Relaxed structures from a DFT study of the W vacancy on Si/W-terminated C11b WSi2(110)

They can include metastable forms and reference structures, such as a clean host or a free molecule. Learned potentials proposed many of the starting structures, and made any amorphous part.

A slab (80 Si and 39 W atoms), relaxed in r2SCAN with the first 48 atoms held:
119
Lattice="11.3134 -3.9252 0 2.1757 11.7757 0 0 0 24" pbc="T T F"
Si 9.057 -2.611 6.5
Si 6.771 -1.314 6.5
Si 11.285 -1.314 6.5
W 0 0 6.5
W 4.514 0 6.5
W 9.029 0 6.5
Si 2.258 1.314 6.5
Si 6.773 1.314 6.5
Si 11.287 1.314 6.5
Si 4.486 2.611 6.5
Si 9.001 2.611 6.5
W 2.23 3.925 6.5
W 6.745 3.925 6.5
W 11.259 3.925 6.5
Si 4.489 5.24 6.5
Si 9.003 5.24 6.5
Si 2.202 6.536 6.5
Si 6.716 6.536 6.5
Si 11.231 6.536 6.5
W 4.46 7.85 6.5
W 8.975 7.85 6.5
Si 2.204 9.165 6.5
Si 6.718 9.165 6.5
Si 4.432 10.461 6.5
W 5.657 -1.963 8.771
W 10.171 -1.963 8.771
Si 3.401 -0.648 8.771
Si 7.915 -0.648 8.771
Si 1.114 0.648 8.771
Si 5.628 0.648 8.771
Si 10.143 0.648 8.771
W 3.372 1.963 8.771
W 7.887 1.963 8.771
Si 1.116 3.277 8.771
Si 5.631 3.277 8.771
Si 10.145 3.277 8.771
Si 3.344 4.574 8.771
Si 7.859 4.574 8.771
Si 12.373 4.574 8.771
W 1.088 5.888 8.771
W 5.602 5.888 8.771
W 10.117 5.888 8.771
Si 3.346 7.202 8.771
Si 7.861 7.202 8.771
Si 12.375 7.202 8.771
Si 5.574 8.499 8.771
Si 10.089 8.499 8.771
W 3.318 9.813 8.771
W 4.514 0.003 11.047
Si 2.261 1.327 11.027
Si 6.769 1.314 11.046
Si 11.277 1.305 11.037
Si 4.492 2.623 11.047
Si 9.001 2.609 11.038
W 2.225 3.923 11.027
W 6.74 3.932 11.022
W 11.261 3.922 11.015
Si 4.481 5.238 11.038
Si 8.994 5.22 11
Si 2.212 6.536 11.026
Si 6.714 6.539 11.032
Si 11.233 6.535 11.009
W 13.486 7.849 11.03
W 4.467 7.864 11.035
Si 2.205 9.157 11.017
Si 4.445 10.47 11.035
Si 9.05 -2.612 11.071
Si 6.774 -1.307 11.066
Si 11.274 -1.315 11.074
W 9.023 -0.012 11.058
W 8.987 7.851 11.058
Si 6.722 9.17 11.05
W 1.096 5.886 13.245
W 10.141 5.858 13.237
Si 12.397 7.132 13.205
W 5.644 -1.957 13.343
W 10.16 -1.974 13.34
Si 3.382 -0.621 13.34
Si 1.124 0.697 13.254
Si 5.624 0.679 13.342
Si 10.136 0.657 13.349
W 3.349 1.994 13.297
W 7.882 1.99 13.274
Si 1.085 3.295 13.34
Si 5.634 3.302 13.33
Si 10.152 3.258 13.316
Si 12.411 4.539 13.287
Si 3.348 4.596 13.315
Si 7.891 4.584 13.306
W 5.609 5.899 13.278
Si 3.353 7.202 13.312
Si 7.836 7.185 13.263
Si 5.576 8.521 13.333
W 3.316 9.849 13.285
Si 7.901 -0.641 13.411
Si 10.071 8.577 13.389
W 10.988 7.098 15.279
W 2.195 3.969 15.443
W 6.817 4.012 15.444
W 11.334 3.951 15.413
W 4.466 7.888 15.444
Si 2.275 11.697 15.38
W 4.446 0.071 15.466
W 8.963 0.087 15.518
Si 8.666 8.105 15.467
Si 6.759 1.441 15.621
Si 11.302 1.434 15.611
Si 9.008 2.632 15.596
Si 4.497 2.687 15.634
Si 4.497 5.28 15.635
Si 2.211 6.524 15.611
Si 6.626 6.546 15.631
Si 2.206 9.036 15.59
Si 6.675 -1.085 15.746
Si 11.184 -1.01 15.681
Si 2.353 1.462 15.684
Si 9.175 5.178 15.682
Si 6.598 9.358 15.719
Si 4.393 10.417 15.68

A slab (80 Si and 39 W atoms), relaxed in r2SCAN with the first 48 atoms held:
119
Lattice="11.3134 -3.9252 0 2.1757 11.7757 0 0 0 24" pbc="T T F"
Si 9.057 -2.611 6.5
Si 6.771 -1.314 6.5
Si 11.285 -1.314 6.5
W 0 0 6.5
W 4.514 0 6.5
W 9.029 0 6.5
Si 2.258 1.314 6.5
Si 6.773 1.314 6.5
Si 11.287 1.314 6.5
Si 4.486 2.611 6.5
Si 9.001 2.611 6.5
W 2.23 3.925 6.5
W 6.745 3.925 6.5
W 11.259 3.925 6.5
Si 4.489 5.24 6.5
Si 9.003 5.24 6.5
Si 2.202 6.536 6.5
Si 6.716 6.536 6.5
Si 11.231 6.536 6.5
W 4.46 7.85 6.5
W 8.975 7.85 6.5
Si 2.204 9.165 6.5
Si 6.718 9.165 6.5
Si 4.432 10.461 6.5
W 5.657 -1.963 8.771
W 10.171 -1.963 8.771
Si 3.401 -0.648 8.771
Si 7.915 -0.648 8.771
Si 1.114 0.648 8.771
Si 5.628 0.648 8.771
Si 10.143 0.648 8.771
W 3.372 1.963 8.771
W 7.887 1.963 8.771
Si 1.116 3.277 8.771
Si 5.631 3.277 8.771
Si 10.145 3.277 8.771
Si 3.344 4.574 8.771
Si 7.859 4.574 8.771
Si 12.373 4.574 8.771
W 1.088 5.888 8.771
W 5.602 5.888 8.771
W 10.117 5.888 8.771
Si 3.346 7.202 8.771
Si 7.861 7.202 8.771
Si 12.375 7.202 8.771
Si 5.574 8.499 8.771
Si 10.089 8.499 8.771
W 3.318 9.813 8.771
Si 9.033 -2.612 11.022
Si 11.293 -1.29 11.007
W 4.505 -0.005 11.028
W 9.028 0.001 11.009
Si 2.256 1.314 11.033
Si 6.772 1.302 11.039
Si 4.495 2.61 11.034
Si 9.017 2.604 11.039
W 2.235 3.928 11.02
W 6.751 3.911 11.029
W 11.272 3.927 11.032
Si 4.486 5.229 11.039
Si 9.002 5.231 11.044
Si 2.207 6.539 11.034
Si 6.718 6.531 11.035
W 8.972 7.849 11.022
W 4.457 7.857 11.044
Si 6.714 9.163 11.034
W 11.303 -3.922 11.059
Si 6.783 -1.305 11.059
Si 11.278 1.309 11.059
Si 11.233 6.542 11.055
Si 2.202 9.168 11.064
Si 4.429 10.463 11.056
W 10.169 -1.932 13.219
W 5.671 -1.952 13.279
Si 3.407 -0.664 13.339
Si 5.63 0.643 13.293
Si 1.141 0.67 13.275
W 3.372 1.944 13.272
W 7.898 1.955 13.28
W 12.394 1.958 13.287
Si 1.104 3.272 13.31
Si 5.625 3.265 13.321
Si 10.154 3.288 13.298
Si 3.341 4.557 13.326
Si 7.862 4.57 13.318
Si 12.387 4.581 13.349
W 5.6 5.867 13.272
W 10.115 5.875 13.271
Si 3.348 7.177 13.323
Si 7.85 7.175 13.306
Si 5.595 8.481 13.33
Si 10.045 8.513 13.307
Si 7.927 -0.614 13.424
Si 10.128 0.652 13.391
Si 12.36 7.193 13.393
W 3.317 9.823 13.363
W 9.451 -2.949 15.433
W 4.533 -0.02 15.449
W 2.196 3.864 15.444
W 4.502 7.765 15.444
W 8.936 7.847 15.428
Si 6.676 1.34 15.527
Si 9.018 2.716 15.521
W 6.76 3.877 15.455
W 11.288 3.95 15.458
Si 2.516 11.532 15.526
Si 6.922 -1.419 15.582
Si 11.053 -1.029 15.587
Si 2.352 1.327 15.615
Si 11.322 1.369 15.596
Si 4.472 2.605 15.619
Si 4.519 5.197 15.619
Si 8.959 5.238 15.594
Si 2.214 6.448 15.619
Si 6.712 6.481 15.634
Si 6.821 9.143 15.635
Si 2.322 8.981 15.748
Si 4.636 10.242 15.74
Si 10.994 6.426 15.841

A slab (80 Si and 39 W atoms), relaxed in r2SCAN with the first 48 atoms held:
119
Lattice="11.3134 -3.9252 0 2.1757 11.7757 0 0 0 24" pbc="T T F"
Si 9.057 -2.611 6.5
Si 6.771 -1.314 6.5
Si 11.285 -1.314 6.5
W 0 0 6.5
W 4.514 0 6.5
W 9.029 0 6.5
Si 2.258 1.314 6.5
Si 6.773 1.314 6.5
Si 11.287 1.314 6.5
Si 4.486 2.611 6.5
Si 9.001 2.611 6.5
W 2.23 3.925 6.5
W 6.745 3.925 6.5
W 11.259 3.925 6.5
Si 4.489 5.24 6.5
Si 9.003 5.24 6.5
Si 2.202 6.536 6.5
Si 6.716 6.536 6.5
Si 11.231 6.536 6.5
W 4.46 7.85 6.5
W 8.975 7.85 6.5
Si 2.204 9.165 6.5
Si 6.718 9.165 6.5
Si 4.432 10.461 6.5
W 5.657 -1.963 8.771
W 10.171 -1.963 8.771
Si 3.401 -0.648 8.771
Si 7.915 -0.648 8.771
Si 1.114 0.648 8.771
Si 5.628 0.648 8.771
Si 10.143 0.648 8.771
W 3.372 1.963 8.771
W 7.887 1.963 8.771
Si 1.116 3.277 8.771
Si 5.631 3.277 8.771
Si 10.145 3.277 8.771
Si 3.344 4.574 8.771
Si 7.859 4.574 8.771
Si 12.373 4.574 8.771
W 1.088 5.888 8.771
W 5.602 5.888 8.771
W 10.117 5.888 8.771
Si 3.346 7.202 8.771
Si 7.861 7.202 8.771
Si 12.375 7.202 8.771
Si 5.574 8.499 8.771
Si 10.089 8.499 8.771
W 3.318 9.813 8.771
Si 9.043 -2.609 11.006
Si 11.3 -1.298 11.008
W 4.51 -0.007 11.044
W 9.018 -0.005 11.044
Si 2.257 1.315 11.026
Si 6.761 1.311 11.046
Si 4.486 2.613 11.042
Si 9.009 2.607 11.044
W 2.234 3.934 11.008
W 6.751 3.919 11.038
W 11.262 3.927 11.03
Si 4.485 5.232 11.039
Si 9.001 5.236 11.045
Si 2.206 6.538 11.031
Si 6.723 6.534 11.038
Si 11.234 6.527 11.026
W 4.461 7.856 11.039
W 8.978 7.854 11.037
Si 2.206 9.159 11.044
Si 4.437 10.46 11.045
W 2.178 11.764 11.017
Si 6.776 -1.312 11.08
Si 11.276 1.308 11.053
Si 6.728 9.166 11.067
W 10.191 -1.955 13.172
W 5.659 -1.943 13.349
Si 3.386 -0.666 13.343
Si 1.106 0.675 13.255
Si 5.59 0.653 13.345
W 3.333 1.959 13.273
W 7.873 1.999 13.291
W 12.381 1.973 13.281
Si 1.081 3.271 13.288
Si 5.598 3.272 13.331
Si 10.146 3.295 13.303
Si 3.322 4.564 13.321
Si 7.858 4.593 13.341
Si 12.388 4.569 13.329
W 5.601 5.875 13.271
W 10.143 5.899 13.301
Si 3.348 7.179 13.31
Si 7.863 7.201 13.331
Si 12.365 7.205 13.263
Si 10.131 8.448 13.275
Si 5.582 8.486 13.311
W 3.311 9.817 13.332
Si 7.863 -0.514 13.389
Si 10.127 0.659 13.399
W 8.559 -1.885 15.271
W 2.13 3.893 15.431
W 4.494 7.761 15.441
W 9.061 7.864 15.449
Si 2.326 11.497 15.371
W 4.388 0.036 15.491
Si 8.972 2.769 15.52
W 6.728 3.909 15.461
W 11.283 3.961 15.459
Si 10.929 -0.956 15.55
Si 2.222 1.381 15.619
Si 6.593 1.41 15.57
Si 11.307 1.411 15.601
Si 4.387 2.636 15.631
Si 4.485 5.203 15.613
Si 2.206 6.446 15.615
Si 6.692 6.469 15.629
Si 6.716 9.051 15.612
Si 9.026 5.272 15.672
Si 11.182 6.57 15.687
Si 2.303 8.932 15.677
Si 4.512 10.26 15.718
Si 6.382 -1.32 16.145

A slab (80 Si and 39 W atoms), relaxed in r2SCAN with the first 48 atoms held:
119
Lattice="11.3134 -3.9252 0 2.1757 11.7757 0 0 0 24" pbc="T T F"
Si 9.057 -2.611 6.5
Si 6.771 -1.314 6.5
Si 11.285 -1.314 6.5
W 0 0 6.5
W 4.514 0 6.5
W 9.029 0 6.5
Si 2.258 1.314 6.5
Si 6.773 1.314 6.5
Si 11.287 1.314 6.5
Si 4.486 2.611 6.5
Si 9.001 2.611 6.5
W 2.23 3.925 6.5
W 6.745 3.925 6.5
W 11.259 3.925 6.5
Si 4.489 5.24 6.5
Si 9.003 5.24 6.5
Si 2.202 6.536 6.5
Si 6.716 6.536 6.5
Si 11.231 6.536 6.5
W 4.46 7.85 6.5
W 8.975 7.85 6.5
Si 2.204 9.165 6.5
Si 6.718 9.165 6.5
Si 4.432 10.461 6.5
W 5.657 -1.963 8.771
W 10.171 -1.963 8.771
Si 3.401 -0.648 8.771
Si 7.915 -0.648 8.771
Si 1.114 0.648 8.771
Si 5.628 0.648 8.771
Si 10.143 0.648 8.771
W 3.372 1.963 8.771
W 7.887 1.963 8.771
Si 1.116 3.277 8.771
Si 5.631 3.277 8.771
Si 10.145 3.277 8.771
Si 3.344 4.574 8.771
Si 7.859 4.574 8.771
Si 12.373 4.574 8.771
W 1.088 5.888 8.771
W 5.602 5.888 8.771
W 10.117 5.888 8.771
Si 3.346 7.202 8.771
Si 7.861 7.202 8.771
Si 12.375 7.202 8.771
Si 5.574 8.499 8.771
Si 10.089 8.499 8.771
W 3.318 9.813 8.771
Si 6.779 -1.311 11.037
W 4.51 -0.002 11.028
W 9.029 0.005 11.035
Si 2.258 1.318 11.039
Si 6.765 1.312 11.044
Si 4.49 2.613 11.047
Si 9.008 2.614 11.042
W 2.223 3.919 11.04
W 6.743 3.924 11.02
W 11.263 3.929 11.024
Si 4.481 5.233 11.042
Si 8.993 5.234 11.038
Si 2.209 6.536 11.036
Si 6.724 6.538 11.038
Si 11.228 6.539 11.021
W 8.976 7.848 11.02
W 4.456 7.854 11.031
Si 2.202 9.16 11.042
Si 6.712 9.158 11.034
Si 4.437 10.464 11.045
W 2.183 11.77 11.026
Si 9.055 -2.607 11.065
Si 11.288 -1.302 11.055
Si 11.279 1.308 11.052
Si 12.337 7.199 13.233
W 10.142 -1.977 13.267
Si 3.394 -0.66 13.323
Si 7.903 -0.634 13.335
Si 5.626 0.649 13.332
Si 1.118 0.696 13.272
W 3.366 1.944 13.295
W 7.882 1.977 13.273
W 12.402 1.984 13.265
Si 5.622 3.27 13.324
Si 10.147 3.276 13.328
Si 3.339 4.569 13.337
Si 7.868 4.578 13.319
Si 12.383 4.57 13.313
W 5.615 5.873 13.267
W 10.127 5.889 13.273
Si 3.351 7.187 13.319
Si 7.866 7.198 13.316
Si 5.585 8.486 13.315
Si 10.094 8.523 13.331
W 3.301 9.839 13.323
W 7.823 9.812 13.258
Si 10.163 0.644 13.365
Si 1.082 3.281 13.416
Si 2.207 11.679 15.329
W 6.755 3.912 15.439
W 4.492 7.794 15.443
W 9.022 7.875 15.447
W 4.475 -0.03 15.461
W 9.007 0.068 15.475
W 2.243 3.955 15.488
W 11.297 3.959 15.456
Si 6.718 -1.286 15.595
Si 6.799 1.321 15.591
Si 11.3 1.336 15.641
Si 4.503 2.593 15.62
Si 9.013 2.636 15.599
Si 4.508 5.209 15.593
Si 9.017 5.249 15.623
Si 2.176 6.493 15.619
Si 6.717 6.495 15.616
Si 11.154 6.499 15.603
Si 2.298 8.967 15.618
Si 6.788 9.123 15.616
Si 4.568 10.281 15.631
Si 8.926 -2.403 15.678
Si 2.341 1.452 15.73

A slab (80 Si and 39 W atoms), relaxed in r2SCAN with the first 48 atoms held:
119
Lattice="11.3134 -3.9252 0 2.1757 11.7757 0 0 0 24" pbc="T T F"
Si 9.057 -2.611 6.5
Si 6.771 -1.314 6.5
Si 11.285 -1.314 6.5
W 0 0 6.5
W 4.514 0 6.5
W 9.029 0 6.5
Si 2.258 1.314 6.5
Si 6.773 1.314 6.5
Si 11.287 1.314 6.5
Si 4.486 2.611 6.5
Si 9.001 2.611 6.5
W 2.23 3.925 6.5
W 6.745 3.925 6.5
W 11.259 3.925 6.5
Si 4.489 5.24 6.5
Si 9.003 5.24 6.5
Si 2.202 6.536 6.5
Si 6.716 6.536 6.5
Si 11.231 6.536 6.5
W 4.46 7.85 6.5
W 8.975 7.85 6.5
Si 2.204 9.165 6.5
Si 6.718 9.165 6.5
Si 4.432 10.461 6.5
W 5.657 -1.963 8.771
W 10.171 -1.963 8.771
Si 3.401 -0.648 8.771
Si 7.915 -0.648 8.771
Si 1.114 0.648 8.771
Si 5.628 0.648 8.771
Si 10.143 0.648 8.771
W 3.372 1.963 8.771
W 7.887 1.963 8.771
Si 1.116 3.277 8.771
Si 5.631 3.277 8.771
Si 10.145 3.277 8.771
Si 3.344 4.574 8.771
Si 7.859 4.574 8.771
Si 12.373 4.574 8.771
W 1.088 5.888 8.771
W 5.602 5.888 8.771
W 10.117 5.888 8.771
Si 3.346 7.202 8.771
Si 7.861 7.202 8.771
Si 12.375 7.202 8.771
Si 5.574 8.499 8.771
Si 10.089 8.499 8.771
W 3.318 9.813 8.771
Si 9.046 -2.614 11.02
Si 6.775 -1.305 10.995
Si 11.293 -1.302 11
W 4.504 -0.007 11.025
W 9.03 0.008 11.002
Si 2.258 1.306 11.032
Si 6.764 1.316 11.027
Si 11.287 1.313 11.04
Si 4.497 2.613 11.036
Si 9.014 2.625 11.043
W 2.237 3.915 11.016
W 6.755 3.931 11.031
Si 4.486 5.23 11.044
Si 2.205 6.532 11.048
Si 6.729 6.529 11.047
W 4.456 7.843 11.035
W 8.982 7.852 11.03
Si 6.698 9.147 11.014
W 11.264 3.936 11.069
Si 9.017 5.253 11.095
Si 11.231 6.541 11.082
W 13.475 7.842 11.056
Si 2.199 9.152 11.074
Si 4.425 10.452 11.056
W 5.617 -1.947 13.195
W 10.148 -1.928 13.212
Si 7.86 -0.6 13.241
Si 3.387 -0.662 13.344
Si 10.126 0.645 13.326
Si 1.133 0.664 13.268
Si 5.626 0.655 13.315
W 3.37 1.952 13.268
W 7.881 1.966 13.251
Si 1.082 3.258 13.293
Si 5.633 3.26 13.312
Si 3.346 4.544 13.329
W 1.095 5.842 13.273
W 5.631 5.862 13.292
Si 3.354 7.167 13.339
Si 5.595 8.48 13.305
Si 10.024 8.608 13.259
Si 10.153 3.255 13.368
Si 7.9 4.561 13.356
Si 12.387 4.55 13.438
W 10.134 5.909 13.39
Si 12.403 7.129 13.391
Si 7.864 7.2 13.353
W 3.329 9.803 13.354
W 11.438 8.549 15.3
Si 6.964 -1.815 15.401
W 8.9 -0.119 15.411
W 4.531 -0.027 15.445
W 2.163 3.805 15.437
W 6.779 3.894 15.447
W 4.562 7.774 15.448
W 11.345 3.726 15.527
Si 2.495 11.456 15.481
Si 11.098 -1.3 15.634
Si 11.268 1.224 15.576
Si 2.36 1.263 15.586
Si 6.749 1.313 15.604
Si 8.972 2.43 15.616
Si 4.493 2.586 15.612
Si 4.506 5.169 15.604
Si 2.261 6.37 15.612
Si 9.216 7.221 15.609
Si 6.792 9.211 15.555
Si 6.695 6.411 15.661
Si 9.172 4.881 15.832
Si 2.288 8.874 15.767
Si 4.592 10.255 15.758

A slab (80 Si and 39 W atoms), relaxed in r2SCAN with the first 48 atoms held:
119
Lattice="11.3134 -3.9252 0 2.1757 11.7757 0 0 0 24" pbc="T T F"
Si 9.057 -2.611 6.5
Si 6.771 -1.314 6.5
Si 11.285 -1.314 6.5
W 0 0 6.5
W 4.514 0 6.5
W 9.029 0 6.5
Si 2.258 1.314 6.5
Si 6.773 1.314 6.5
Si 11.287 1.314 6.5
Si 4.486 2.611 6.5
Si 9.001 2.611 6.5
W 2.23 3.925 6.5
W 6.745 3.925 6.5
W 11.259 3.925 6.5
Si 4.489 5.24 6.5
Si 9.003 5.24 6.5
Si 2.202 6.536 6.5
Si 6.716 6.536 6.5
Si 11.231 6.536 6.5
W 4.46 7.85 6.5
W 8.975 7.85 6.5
Si 2.204 9.165 6.5
Si 6.718 9.165 6.5
Si 4.432 10.461 6.5
W 5.657 -1.963 8.771
W 10.171 -1.963 8.771
Si 3.401 -0.648 8.771
Si 7.915 -0.648 8.771
Si 1.114 0.648 8.771
Si 5.628 0.648 8.771
Si 10.143 0.648 8.771
W 3.372 1.963 8.771
W 7.887 1.963 8.771
Si 1.116 3.277 8.771
Si 5.631 3.277 8.771
Si 10.145 3.277 8.771
Si 3.344 4.574 8.771
Si 7.859 4.574 8.771
Si 12.373 4.574 8.771
W 1.088 5.888 8.771
W 5.602 5.888 8.771
W 10.117 5.888 8.771
Si 3.346 7.202 8.771
Si 7.861 7.202 8.771
Si 12.375 7.202 8.771
Si 5.574 8.499 8.771
Si 10.089 8.499 8.771
W 3.318 9.813 8.771
Si 9.045 -2.609 11.017
Si 11.294 -1.303 11.024
W 4.51 -0.006 11.041
W 9.021 -0.007 11.029
Si 2.258 1.313 11.038
Si 6.754 1.316 11.042
Si 9.013 2.613 11.041
W 2.23 3.927 11.015
W 6.746 3.924 11.035
W 11.264 3.93 11.028
Si 4.483 5.227 11.036
Si 9.001 5.235 11.049
Si 2.208 6.538 11.027
Si 6.724 6.535 11.034
Si 11.234 6.531 11.034
W 4.462 7.855 11.031
W 8.982 7.851 11.037
Si 2.206 9.161 11.044
Si 4.437 10.464 11.049
W 2.176 11.769 11.026
Si 6.765 -1.315 11.051
Si 11.276 1.308 11.054
Si 4.487 2.611 11.056
Si 6.73 9.165 11.062
W 10.167 -1.947 13.205
W 7.891 2.018 13.248
W 5.662 -1.954 13.324
Si 7.866 -0.538 13.255
Si 1.105 0.678 13.279
W 3.343 1.949 13.292
W 12.393 1.975 13.268
Si 1.073 3.267 13.305
Si 10.136 3.293 13.325
Si 3.324 4.556 13.322
Si 7.856 4.594 13.344
Si 12.387 4.569 13.325
W 5.596 5.871 13.259
W 10.14 5.902 13.306
Si 3.345 7.178 13.299
Si 7.859 7.193 13.324
Si 12.361 7.21 13.28
Si 5.577 8.485 13.295
Si 10.125 8.465 13.318
W 3.315 9.816 13.323
Si 3.4 -0.667 13.362
Si 5.597 0.668 13.385
Si 10.135 0.678 13.401
Si 5.609 3.257 13.358
W 8.387 -1.735 15.315
Si 7.217 0.596 15.426
W 2.128 3.881 15.433
W 4.488 7.762 15.431
Si 2.341 11.482 15.374
Si 10.8 -0.873 15.532
W 4.471 -0.016 15.535
W 6.705 3.94 15.468
W 11.279 3.95 15.459
W 9.019 7.866 15.478
Si 11.323 1.434 15.58
Si 8.876 2.694 15.601
Si 4.442 5.188 15.586
Si 2.204 6.448 15.602
Si 6.691 6.453 15.586
Si 2.302 8.942 15.646
Si 6.71 9.045 15.567
Si 2.319 1.371 15.662
Si 4.458 2.619 15.67
Si 9.03 5.239 15.666
Si 11.161 6.556 15.679
Si 4.551 10.267 15.673
Si 6.266 -1.506 16.576

A slab (90 Si and 45 W atoms), relaxed in r2SCAN with the first 54 atoms held:
135
Lattice="13.5435 0 0 6.6902 11.7757 0 0 0 24" pbc="T T F"
W 0 0 6.5
W 4.514 0 6.5
W 9.029 0 6.5
Si 2.258 1.314 6.5
Si 6.773 1.314 6.5
Si 11.287 1.314 6.5
Si 4.486 2.611 6.5
Si 9.001 2.611 6.5
Si 13.515 2.611 6.5
W 2.23 3.925 6.5
W 6.745 3.925 6.5
W 11.259 3.925 6.5
Si 4.489 5.24 6.5
Si 9.003 5.24 6.5
Si 13.517 5.24 6.5
Si 6.716 6.536 6.5
Si 11.231 6.536 6.5
Si 15.745 6.536 6.5
W 4.46 7.851 6.5
W 8.975 7.851 6.5
W 13.489 7.851 6.5
Si 6.718 9.165 6.5
Si 11.233 9.165 6.5
Si 15.747 9.165 6.5
Si 8.946 10.461 6.5
Si 13.461 10.461 6.5
Si 17.975 10.461 6.5
Si 1.114 0.648 8.771
Si 5.628 0.648 8.771
Si 10.143 0.648 8.771
W 3.372 1.963 8.771
W 7.887 1.963 8.771
W 12.401 1.963 8.771
Si 5.631 3.277 8.771
Si 10.145 3.277 8.771
Si 14.66 3.277 8.771
Si 3.344 4.573 8.771
Si 7.859 4.573 8.771
Si 12.373 4.573 8.771
W 5.602 5.888 8.771
W 10.117 5.888 8.771
W 14.631 5.888 8.771
Si 7.861 7.202 8.771
Si 12.375 7.202 8.771
Si 16.89 7.202 8.771
Si 5.574 8.499 8.771
Si 10.089 8.499 8.771
Si 14.603 8.499 8.771
W 7.832 9.813 8.771
W 12.347 9.813 8.771
W 16.861 9.813 8.771
Si 10.091 11.127 8.771
Si 14.605 11.127 8.771
Si 19.12 11.127 8.771
W 0 0 11.027
W 4.514 0 11.027
W 9.029 0 11.027
Si 2.251 1.31 11.043
Si 6.766 1.31 11.043
Si 11.28 1.31 11.043
Si 4.493 2.615 11.043
Si 9.008 2.615 11.043
Si 13.522 2.615 11.043
W 2.23 3.925 11.027
W 6.745 3.925 11.027
W 11.259 3.925 11.027
Si 4.481 5.236 11.043
Si 8.996 5.236 11.043
Si 13.511 5.236 11.043
Si 6.723 6.54 11.043
Si 11.238 6.54 11.043
Si 15.752 6.54 11.043
W 4.46 7.851 11.027
W 8.975 7.851 11.027
W 13.489 7.851 11.027
Si 6.712 9.161 11.043
Si 11.226 9.161 11.043
Si 15.741 9.161 11.043
Si 8.953 10.465 11.043
Si 13.468 10.465 11.043
Si 17.982 10.465 11.043
Si 1.116 0.649 13.33
Si 5.63 0.649 13.33
Si 10.145 0.649 13.33
W 3.372 1.963 13.276
W 7.887 1.963 13.276
W 12.401 1.963 13.276
Si 5.629 3.276 13.33
Si 10.143 3.276 13.33
Si 14.658 3.276 13.33
Si 3.346 4.574 13.33
Si 7.86 4.574 13.33
Si 12.375 4.574 13.33
W 5.602 5.888 13.276
W 10.117 5.888 13.276
W 14.631 5.888 13.276
Si 7.859 7.201 13.33
Si 12.373 7.201 13.33
Si 16.888 7.201 13.33
Si 5.576 8.5 13.33
Si 10.09 8.5 13.33
Si 14.605 8.5 13.33
W 7.832 9.813 13.276
W 12.347 9.813 13.276
W 16.861 9.813 13.276
Si 10.089 11.126 13.33
Si 14.604 11.126 13.33
Si 19.118 11.126 13.33
W 0 0 15.461
W 4.514 0 15.461
W 9.029 0 15.461
W 2.23 3.925 15.461
W 6.745 3.925 15.461
W 11.259 3.925 15.461
W 4.46 7.851 15.461
W 8.975 7.851 15.461
W 13.489 7.851 15.461
Si 2.289 1.332 15.616
Si 6.804 1.332 15.616
Si 11.318 1.332 15.616
Si 4.455 2.593 15.616
Si 8.97 2.593 15.616
Si 13.484 2.593 15.616
Si 4.519 5.257 15.616
Si 9.034 5.257 15.616
Si 13.548 5.257 15.616
Si 6.686 6.518 15.616
Si 11.2 6.518 15.616
Si 15.714 6.518 15.616
Si 6.749 9.183 15.616
Si 11.264 9.183 15.616
Si 15.778 9.183 15.616
Si 8.916 10.443 15.616
Si 13.43 10.443 15.616
Si 17.945 10.443 15.616
